When an Ir atom (in C10H14IrO4; bonded to 4 O, and to 2 O of the surface) of the adsorbed product of the step O-H* + Ir(acac)3 → O-Ir(acac)2* + Hacac on hydroxylated (-111) surface of monoclinic HfO2 with 2.3 terminal and 2.3 bridging OH groups per nm² (coverage 0.76 × 10¹⁴ cm⁻²) is calculated with r²SCAN ΔSCF on r²SCAN+rVV10 geometries (remark: its lab check passed, but had no case like this; its calibration, in a metal, may not carry over; the product may have lower forms; less sure for a transition metal in a compound), the Ir 4f7/2 core ionization energy (relative to the vacuum level of the surface with no adsorbate, calibrated using one experimental peak) is 67.45 eV.

We ran harmonic transition-state theory on rev-vdW-DF2 on the reaction Ir(EtCp)(CO)2* → Ir(cyclo[C(CHCH3)CHCHCHCH])(CO)2* + H* on Ir(111) precovered with 5.6 CO per nm² (surface cell area 1.61 nm²) (remark: this method missed its lab check on clean surfaces' barriers; any barrier to entering the layer is left out; may be too fast, as any rise to the separated fragments isn't counted) and found that its log₁₀ of the reaction probability per gas-surface collision at 300 °C, without blocking by the layer is 0.0.

When the Langmuir–Hinshelwood step NbBr5* + Si* → NbBr4* + SiBr* on Si-precovered (13.7 Si per nm²), Si-terminated NbSi2(10-12) (surface cell area 1.53 nm²) is calculated with rev-vdW-DF2 (remark: the layer has a lower arrangement that the search missed; the surface itself rearranges), the Nb–Br distance in the transition state, breaking bond is 2.62 angstrom, the Br-Si separation at the saddle point for the nascent bond is 2.84 angstrom, the magnitude of the imaginary frequency at the transition state in the rigid-slab approximation is 15 cm⁻¹, the net Bader charge of the adsorbate at the transition state is -0.19 e and the ZPE correction to Ea,fwd is -0.01 eV.

When the (C_Si–H_i) defect complex in 3C-SiC (space group F-43m) (3C polytype, charge 0, C3v symmetry, local vibrational mode: the highest of 5, mainly a stretch of C-H) is calculated with HSE06 at r²SCAN's lattice (remark: rough, as the stretch pulls hard on its neighbours), the harmonic wavenumber is 2942 cm⁻¹.

We ran hybrid DFT (HSE06) on Ni_Ge in tetragonal GeO2 (charge -1, spin 1/2, about D2h symmetry, nucleus: Ge with 6 O at 1.81 to 1.92 Å, 3.43 Å from the atom with the most spin, mean of 4 alike) (remark: the isotropic part lacks core polarization) and found that its principal HFCC A(⁷³Ge), smallest in magnitude is -3.02 MHz, its ⁷³Ge A-tensor principal component (second largest in magnitude) is -3.05 MHz and its ⁷³Ge A-tensor eigenvalue of largest magnitude is -3.83 MHz.

We ran PBEsol ΔSCF on r²SCAN+rVV10 geometries on a Br atom (bonded to Ga; accepting an H bond from O; one of 3 alike) of intact adsorbed GaBr3 on α-cristobalite SiO2(101) with 4.9 single silanols per nm² (coverage 0.61 per nm²) (remark: not checked against measurements) and found that its Br 3d5/2 binding energy shift relative to Br bonded to Ga in gas-phase GaBr3 is -1.16 eV.

When the band of the Si-Si stretch of SiH3 bonded to Si (mixed with the motion of the slab's own bonds; one mode per cell) at the reacting site after the step SiH3CH3(g) → SiH3* + CH3* (at the two atoms of one dimer (bare Si and bare Si)) on Si(001)-(2×1) surface terminated with hydrogen except at the reaction site (cell area 2.4 nm²) is calculated with r²SCAN+rVV10 (remark: not checked against measurements; the product may have lower forms), the IR intensity per cell with the field normal to the surface is 0.2 km/mol.

We ran DFT (r2SCAN) on an O atom (bonded to 1 In, 1 Ga and 1 Zn; 2.82 Å from the defect) at an O vacancy with one H 4.8 Å away (charge -1; as H on metal; the missing O was bonded to 1 In and 2 Zn; the metals nearest to the vacant site are In at 1.4 Å, Zn at 2.0 Å, Zn at 2.5 Å, Zn at 3.1 Å and Zn at 3.3 Å) in amorphous multicomponent oxide with In, Ga and Zn cations in a mole ratio of 1:1:2 (remark: such values missed their lab check; a learned potential made the glass; metals trap two of the electrons, and in HSE06 such forms are almost never as stable as charge +1) and found that its NQCC C_Q for ¹⁷O is -4.67 MHz and its EFG asymmetry parameter η is 0.89.

We ran r²SCAN-D4//ωB97X-D3(BJ) on the gas-phase dissociative ionization e⁻ + Nb(O)H(OiPr)2 → NbH(OiPr)2⁺ + O + 2 e⁻ (remark: not checked against measurements) and found that its thermochemical threshold Eth(0 K) is 13.99 eV.

When a Zn atom (bonded to 4 O at 1.92 to 2.10 Å) (the lower in coupling of 2 such) in amorphous Ga-Zn oxide (Ga:Zn = 1:2) (defect-free, quenched sample 6) is calculated with LAK on r²SCAN geometries (remark: such values missed their lab check; a learned potential made the glass), the C_Q(⁶⁷Zn) is -12.3 MHz.

When the reaction O-H* + As(NMe2)3 → O-As(NMe2)2* + HNMe2 (first ligand exchange) on hydroxylated α-Al2O3(0001) surface bearing 15.3 bridging OH per nm² (1.37 nm² supercell) is calculated with HSE06-D3(BJ)//r²SCAN+rVV10 (remark: not checked against measurements), the reactant Ead (negative for exothermic adsorption) is -0.81 eV, the overall reaction energy ΔE (isolated reactants → isolated products) is -0.60 eV, the reaction energy from separated reactants to separated products at the most favorable site found is -0.71 eV and the energy change on going from infinitely separated reactants to surface-bound products, before any desorb is 0.39 eV.

When an O vacancy near the interface of SiO2 on the polar faces of 4H-SiC (5.2 Å into the amorphous SiO2 from interface 1, the Si face, (0001), of 4H-SiC against SiO2, total charge 0, reaction: Si-Si + NH3 → Si-NH2 + H-Si) is calculated with HISS (remark: one path at one site in one model; an end point may not be fully relaxed; the path dips below its start; the reactants have a lower arrangement; not checked against measurements), the forward activation energy is 0.69 eV and the total-energy change from initial to final state is -1.86 eV.